First-principles data

1. Sn(PO4)F in Pnma, no. 62: the Bethe-Salpeter equation for an X-ray absorption spectrum (on r2SCAN's bands) (remark: at one of O's 3 sites) cross-section at the first peak of the O K edge by the Bethe-Salpeter equation 0.81 Mb
2. K4(O2)Br2 in I4/mmm, no. 139: the Bethe-Salpeter equation for an X-ray absorption spectrum (on r2SCAN's bands) cross-section at the first peak of the O K edge by the Bethe-Salpeter equation 5.39 Mb
3. Li3(O2)F in P6_3/mmc, no. 194: the Bethe-Salpeter equation for an X-ray absorption spectrum (on r2SCAN's bands) cross-section at the first peak of the O K edge by the Bethe-Salpeter equation 5.72 Mb
4. Ag2NOF7 in C2, no. 5: the Bethe-Salpeter equation for an X-ray absorption spectrum (on r2SCAN's bands) cross-section at the first peak of the O K edge by the Bethe-Salpeter equation 9.04 Mb
5. nitrosyl hexafluorophosphate ((NO)(PF6)) in P-1, no. 2: the Bethe-Salpeter equation for an X-ray absorption spectrum (on r2SCAN's bands) cross-section at the first peak of the O K edge by the Bethe-Salpeter equation 10.13 Mb
6. (OF2)(SF6) in P2_1, no. 4: the Bethe-Salpeter equation for an X-ray absorption spectrum (on r2SCAN's bands) cross-section at the first peak of the O K edge by the Bethe-Salpeter equation 10.12 Mb
7. Ga3OCl4 in P-1, no. 2, element: O: the Bethe-Salpeter equation for an X-ray absorption spectrum (on r2SCAN's bands) cross-section at the first peak of the O K edge by the Bethe-Salpeter equation 3.10 Mb